compound, symmetry, system, method, computed smallest direct gap [eV], lab value
ordered YIn0.5Ga0.5O3, #187, (10-10)-plane biaxial strain: +1%, PBE0@PBE, 4.853, -
ThO2, Fm-3m, -1% biaxial strain in the (001) plane, LDA, 4.416, unstrained ThO2 (Fm-3m): band gap = 5.5 eV (approximate)